| compound | space group | system | theory | remark | result |
|---|---|---|---|---|---|
| zinc blende GaAs | F-43m | interstitial platinum, global-minimum configuration found for each charge state | hybrid DFT (HSE06) | - | P_min (q = +1, E_F at VBM), lowest principal value of the elastic dipole tensor P_ij (P > 0 for expansion) 7.2 eV; elastic dipole tensor, middle principal component, q = +1, E_F at VBM, positive if the defect expands the lattice 8.9 eV; largest principal value of the elastic dipole tensor in charge state +1 with the Fermi level at the VBM (positive for lattice expansion) 11.7 eV |
| diamond-cubic Ge | Fd-3m | C on Ge's site next to a vacancy of Ge, in its lowest form at each charge | DD-r2SCAN | the spin is unsure | lowest principal elastic dipole moment at charge 0 (positive sign: defect expands the lattice) -25.2 eV; middle principal value of the elastic dipole tensor P_ij at q = 0 (positive = expands the crystal) -15.3 eV; elastic dipole tensor, max. principal value (q = 0, > 0 for expansion) -1.9 eV |